{"formula": "IrCo2AgAl4", "sg": "R-3m", "xc": "LDA", "enthalpy of formation [eV atom⁻¹]": -0.52}
{"formula": "nevskite (BiSe)", "xc": "PET-MAD-S 1.6 (machine-learned potential)", "remark": "doubtful: it includes the strain energy of another functional's geometry", "enthalpy of formation [eV atom⁻¹]": -0.36, "experimental value": "formation enthalpy = -46.1 kJ/mol (298.15 K)"}